We ran r2SCAN+D4 on the (11-21) face of trigonal GaBCH<sub>3</sub>F<sub>3</sub> (No. 164) (remark: perhaps lowered by a distortion) and found that its surface energy is 0.04 J/m2.
We ran r2SCAN+rVV10 on the (021) face of monoclinic BONH<sub>2</sub> (No. 11) (remark: perhaps lowered by a distortion) and found that its surface energy is 0.11 J/m2.
When the (001) surface plane of AuCu<sub>3</sub>KTe<sub>2</sub> (P4/nmm) is calculated with r2SCAN meta-GGA, the surface energy is 0.28 J/m2.
We ran r2SCAN meta-GGA on the (11-20) surface of CaOs3PtSb12 (R-3) (remark: may be polar) and found that its surface energy is 1.11 J/m2.